First-principles data

We ran rev-vdW-DF2 on Al6Se5S [P3m1] and found that its hole mass (harmonic mean over directions) is 0.426 m_e.
When Ca3Sc3Sn2TaO14 [P321] (at 12 GPa) is calculated with DFT-PBEsol, the hole mass (harmonic mean over directions) is 1.641 m_e.
When SrLa2SnO6 (strontium lanthanum tin oxide) [R-3] is calculated with DFT (LDA), the hole mass (harmonic mean over directions) is 1.152 m_e.
When C4H3P3 [Pc] is calculated with r²SCAN+D3(BJ), the hole mass (harmonic mean over directions) is 1.956 m_e.
When TlNO2 [P3121] ((0001) in-plane biaxial strain of +1.2%) is calculated with hybrid DFT (HSE06) (remark: doubtful), the hole mass (harmonic mean over directions) is 1.817 m_e.
We ran DFT (r2SCAN) on Hg2Cd4S3Se3 [P3m1] and found that its hole mass (harmonic mean over directions) is 0.164 m_e.
We ran DFT-PBEsol on CaS2O5 [C2/c] (remark: doubtful) and found that its hole mass (harmonic mean over directions) is 5.002 m_e.
When LaSeO [Cmce] is calculated with DFT (r2SCAN) (remark: doubtful), the hole mass (harmonic mean over directions) is 0.599 m_e.
When monoclinic benzene (C6H6) (at 1 GPa) is calculated with r²SCAN+rVV10 (remark: doubtful), the hole mass (harmonic mean over directions) is 2.307 m_e.
When Rb2HfClBr5 [I4mm] is calculated with DFT-PBEsol (remark: doubtful), the hole mass (harmonic mean over directions) is 1.035 m_e.
We ran DFT (r2SCAN) on AlGeTe3 [P-31m] and found that its hole mass (harmonic mean over directions) is 0.324 m_e.
We ran DFT (r2SCAN) on InS (indium sulfide) [Pnnm] and found that its hole mass (harmonic mean over directions) is 0.555 m_e.